Computed values

gaseous tetramethoxotitanium (Ti(OMe)4), O atom (bonded to C and Ti; one of 4 alike), molecule in vacuo by r2SCAN+rVV10 → bond length O-C 1.40 Å, bond length O-Ti 1.80 Å
precursor complex for the gas-phase NbI$_5$ + SiH$_2$ → Nb(SiH$_2$I)I$_4$ insertion, singlet state by ωB97X-D3(BJ) → entropy at 298 K and 1 bar relative to the separated reactants -157.3 J/(mol K), Nb-H distance (additional bond between the two reactants) 1.92 Å, Nb-H Mayer bond order (additional bond between the two reactants) 0.43, total Hirshfeld charge on the first reactant's atoms 0.13 e
α-quartz silicon dioxide (P3$_2$21, No. 154), Cu-for-Si substitution (Cu$_\text{Si}$), charge-state-specific ground-state geometry by HSE (remark: not checked against measurements) → relaxation volume (charge 0) 0.3 Å³
HI adsorbate on a hydroxylated TiO$_2$(001) anatase surface with a terminal OH coverage of 4.7 per nm², 0.78 intact molecules per nm² by r2SCAN+rVV10 (remark: not checked against measurements; the real surface's reconstruction is left out; at best metastable, as a reacted form is lower in r2SCAN+rVV10) → adsorption energy (negative if bound) -0.36 eV
the aqueous cleavage of the Si-N bond of SiF3-NHSiH3 (a cluster model of silicon nitride) by water, 3 further explicit waters, in pure water, associative path by PBE0-D3(BJ)/SMD//B3LYP-D4 (remark: this method missed its lab check; the change with temperature is unreliable; ωB97M-V's Si-N barriers are far below those from measured etch rates) → log10 of the Eyring rate per bond in s⁻¹ (80 °C, in pure water) 7.3, log10 of the Eyring rate per bond in s⁻¹ (160 °C, in pure water) 6.9
extra gallium atom in organosilicate glass (SiCOH) with one methyl group per three Si, q = +1, mean over supercells by HSE06 on r2SCAN geometries (remark: not checked against measurements; the glass is a bond-switching model) → barrier to migrate 10 Å from its lowest site 0.47 eV
polar Pca2₁ phase of HfO$_2$ with 6.25 cat.% Gd and compensating vacancies on 1.56% of O sites, (111) growth plane, -3% biaxial strain, disorder represented by a single quasi-random Hf$_{30}$Gd$_2$O$_{63}$ supercell by LDA (remark: not checked against measurements) → lattice constant a 5.128 Å, lattice constant b 4.947 Å, lattice constant c 4.998 Å
gas-phase dissociation Hmmp → CH3OCHC(CH3)2OH + H, parent molecule: 1-methoxy-2-methyl-2-propanol by r2SCAN-D4//ωB97X-D3(BJ) (remark: not checked against measurements) → bond dissociation energy at 0 K 3.85 eV
CHCCHCCF2 adsorbed on Al-terminated θ-CuAl2(001) by optB88-vdW//rev-vdW-DF2 (remark: the same calculation in rev-vdW-DF2 missed its lab check on binding energies) → harmonic free energy of adsorption at 10 Pa (200 °C) -2.44 eV, harmonic free energy of adsorption at 10 Pa (300 °C) -2.12 eV, harmonic free energy of adsorption at 10 Pa (400 °C) -1.80 eV
layer of adsorbed SiH on silicon-terminated Mo$_5$Si$_3$ (110), in-plane cell area 1.01 nm² by RPBE//rev-vdW-DF2 (remark: not checked against measurements; at best metastable in rev-vdW-DF2) → mean formation energy per adsorbate (17.9 per nm², against SiH4(g) and H2(g)) 0.59 eV
bare Rh(111), C atom (in C5H5Mg; bonded to H, 2 C and Mg; one of 5 alike) of reacted MgCp2 (split into C5H5Mg (on Rh) and C5H5 (on Rh)), coverage 1.01 per nm² by PBEsol ΔSCF on r2SCAN+rVV10 geometries (remark: not checked against measurements; other products may be lower; a charge-transfer final state, so the main line may lie higher) → core-level C 1s binding-energy shift (relative to C bonded to H, 2 C and Mg in gaseous MgCp2, after adding the adsorbate-free surface's work function) -0.62 eV
clean (110) surface of molybdenum, Cl atom (bonded to Mo, and to 3 Mo of the surface; one of 2 alike) of intact adsorbed MoCl5, adsorbed at an areal density of 0.89/nm² by PBEsol ΔSCF on r2SCAN+rVV10 geometries (remark: not checked against measurements; may be in another magnetic state; at best metastable, as a reacted form is lower) → core-level Cl 2p3/2 binding-energy shift (relative to Cl bonded to H in gaseous HCl, after adding the adsorbate-free surface's work function) -3.11 eV